DFT results

crystal & case & functional & remark & ideal tensile strength change Δσ_max/σ_max(clean GB) [%] \\
\hline
Cl substituting for Cu at the Σ5 (310)[001] symmetric tilt grain boundary in fcc Cu & one Cl atom per 0.20 nm² of boundary, pulled along its normal at 0 K with the lateral lattice held, 40-site bicrystal 3.6 Å across at its narrowest with boundaries 12 Å apart & r2SCAN & not checked against measurements; the boundary with Cl rearranged before its highest stress & -50.0 \\